First-principles data

Ba2MgSeO6 (space group Fm-3m), neutral H interstitial, 40-atom cell by DFT-r2SCAN -> net spin magnetization integrated over the cell 1 μB, maximum site-projected spin moment 0.167 μB
LaOH (space group R-3m), Cl substituting for O, 1 in 8 by DFT (LDA) -> net spin magnetization integrated over the cell 0.999 μB, maximum site-projected spin moment 0.094 μB
Fr3TeSe (space group P3), Sb substituting for Se, 1 in 6 by DFT-PBEsol -> net spin magnetization integrated over the cell 1 μB, maximum site-projected spin moment 0.253 μB
Zn6CuMn (space group P4/mmm), Cr at the Mn position, 1 of 4 replaced by DFT-PBEsol (remark: doubtful) -> net spin magnetization integrated over the cell 11.89 μB
CuKCs4O2Se (space group P4/mmm), Br at the Se position, 1 of 4 replaced by r2SCANh (remark: doubtful) -> net spin magnetization integrated over the cell 1 μB
WGdO4Cl (space group C2/m), Se at the Cl position, 1 of 4 replaced by DFT-PBEsol -> net spin magnetization integrated over the cell 29 μB, maximum site-projected spin moment 6.875 μB
BiNiLaBaO6 (space group Cm), P at the Bi position, 1 of 4 replaced by DFT-r2SCAN -> net spin magnetization integrated over the cell 8 μB, maximum site-projected spin moment 1.653 μB
rocksaline MoMgN2, Au at the Mg position, 1 of 8 replaced by DFT-r2SCAN (remark: doubtful) -> net spin magnetization integrated over the cell 0.400 μB, maximum site-projected spin moment 0.140 μB